parallel bilayer of BN midway between Ab Bc and Ab Ca stacking, under -1% biaxial strain, stacking listed bottom to top, anions in uppercase by optB86b-vdW (remark: not checked against measurements; sensitive to the choice of valence shells) → energy relative to Ab Bc stacking 4.22 meV per unit cell, d_int (distance between the layers' facing atomic planes) 3.303 angstrom